Computed values

[revTPSS] triclinic MoOBr4 [P1, #1]: computed energy band gap = 0.64 eV
[r²SCAN+rVV10] six-layer hexagonal barium ruthenate, Mn substitutional on Ru (site 2 of 2), on 1 of 6 sublattice sites (remark: doubtful: the cells may be in different spin or electronic states, so their differences needn't come from the stated change): near-Fermi-level density of states (DOS, window half-width ≈ 0.4 eV) = 0.301 states/eV per atom
[r2SCAN] hexagonal Sc6CuTeSe [P-6, #174]: ΔE_f = -0.77 eV per atom
[r2SCAN] tetragonal MgNiP (100) surface [P4/nmm, #129], film thickness 7.5 Å: WF = 4.25 eV
[r2SCAN] monoclinic Rb4Hg2O (010) surface [C2/m, #12], film thickness 10.6 Å: nearest-neighbor distance averaged over all atoms = 2.729 angstrom, film thickness measured between the outermost atomic centers = 10.03 angstrom, shortest interatomic distance d_min = 2.511 angstrom
[r2SCAN] orthorhombic AgTaSe2S [Cmc21, #36] (remark: doubtful: the gap is so narrow that the bands may be inverted): hole effective mass (harmonic mean over directions) = 0.396 m0
[r2SCAN] Ba3FeNb2O9 [P-3m1], Hf substituting for Nb, 1 in 6 (remark: doubtful): substitutional energy = -2.16 eV
[PBEsol] HoOH [F-43m], (110) surface, 9.2 Å film: IP = 3.89 eV
[HSE06] trigonal Ta6NbVC4 [P3m1, #156], neutral missing C atom (site 2 of 4), 48-atom supercell (remark: doubtful: the moment doesn't fit the electron count, so bands are partly filled on this k-mesh): computed gap between the highest occupied and lowest unoccupied levels = 0.000 eV, net magnetic moment of the simulation cell (spin only) = 3.5 μB, highest spin moment of any atom = 1.040 μB
[HSE06] Zn2HfO4 [C2/m], S substituting for O (3-fold site), 1 in 20: length of lattice vector a = 11.14 angstrom, unit-cell parameter b = 3.293 angstrom, unit-cell parameter c = 5.243 angstrom, mean dopant-site bond length (CN = 3) = 2.447 angstrom, ΔV_atom/V_atom = 1.156 %
[r²SCAN+SOC] trigonal LuAgTe2 (10-10) surface [P-3m1, #164], film thickness 11.1 Å: surface energy = 0.52 J m⁻²
[MACE-MPA-0 (machine-learned potential)] tetragonal Zr2TaRh [P4/mmm, #123], neutral Rh antisite on the Zr site, supercell size: 32 atoms, reference: pure elements: defect formation energy = -0.26 eV
[r2SCAN] MgYAl4 [P-3m1], (10-10) surface, 9.5 Å film: nearest-neighbor distance averaged over all atoms = 2.821 angstrom, film thickness measured between the outermost atomic centers = 8.113 angstrom, shortest interatomic distance d_min = 2.610 angstrom
[r2SCAN] monoclinic Cs3RbCd2Pb2 [Pm, #6], neutral Pb antisite on the Cd site, supercell size: 32 atoms, reference: pure elements: defect formation energy = 0.31 eV
[PBEsol] rhombohedral MgBiO3 [R3, #146]: ΔE_f = -1.69 eV per atom
[PET-OMat-S (machine-learned potential)] monoclinic AlB4N4P [Cm, #8]: compression modulus = 258 GPa
[LDA+SOC] tetragonal Hf3Si2 [P4/mbm, #127]: near-Fermi-level density of states (DOS, window half-width ≈ 0.4 eV) = 0.685 states/eV per atom
[r²SCAN+rVV10] CsNaMgO2 [C2/c], (110) surface, 10.0 Å film: IP = 2.45 eV
[PBEsol] Nb3W4Mo4, (100)-cut slab, thickness: approx. 14 Å, indexing: ordered cell: WF = 4.37 eV
[rev-vdW-DF2] Au5Cu3Sn8 [P3m1], neutral Au interstitial, 48-atom cell: near-Fermi-level density of states (DOS, window half-width ≈ 0.4 eV) = 0.343 states/eV per atom
[PBEsol] rhombohedral LiTl2TiCl6 (10-10) surface [R-3, #148], film thickness 4.0 Å (remark: doubtful: the smearing may have much effect on the result): IP = 3.96 eV
[mBEEF] tetragonal LaRhAsO (100) surface [P4/nmm, #129], film thickness 4.1 Å: near-Fermi-level density of states (DOS, window half-width ≈ 0.2 eV) = 0.883 states/eV per atom
[LDA] chalcopyrite zinc tin phosphide, Br substitutional on P, on 1 of 16 sublattice sites: substitutional energy = 0.84 eV
[MACE-MPA-0 (machine-learned potential)] AlBiO4 [Cmmm]: compression modulus = 179 GPa
[PET-MAD-S 1.6 (machine-learned potential)] tetragonal Fr2NiF4 [I4/mmm, #139]: compression modulus = 21 GPa
[TPSSh] triclinic Zr3S5Se [P1, #1]: computed widest DOS gap near the Fermi level E_F = 1.408 eV, computed gap between the highest occupied and lowest unoccupied levels = 1.408 eV
[LDA] Ca3InGa, (001) film, about 8 Å thick ({110} on the underlying tetragonal axes), with Ba for the outermost Ca: WF = 2.63 eV
[SevenNet-0+D3(BJ) (machine-learned potential)] Hf2TiSnS8 [P3m1], neutral S vacancy (site 4 of 8), 36-atom cell, from the pure elements: defect formation energy = 1.96 eV
[HSE06] monoclinic Hf3ZrC2N2 (010) surface [C2/m, #12], film thickness 8.1 Å: near-Fermi-level density of states (DOS, window half-width ≈ 0.2 eV) = 0.261 states/eV per atom
[r2SCAN] hexagonal Co3Ag [P-6m2, #187], Mg substitutional on Ag, on 1 of 9 sublattice sites: length of lattice vector a = 2.611 angstrom, unit-cell parameter c = 8.486 angstrom, ΔV_atom/V_atom = -0.095 %
[r2SCAN] tetragonal MoPt4 (100) surface [I4/m, #87], film thickness 15.5 Å: nearest-neighbor distance averaged over all atoms = 2.690 angstrom, film thickness measured between the outermost atomic centers = 14.68 angstrom, shortest interatomic distance d_min = 2.632 angstrom
[r2SCAN] monoclinic Cd4SnS3Te2 [Cm, #8], neutral missing Te atom (next to 3 Cd and 3 Sn), supercell size: 30 atoms, reference: pure elements: defect formation energy = 1.43 eV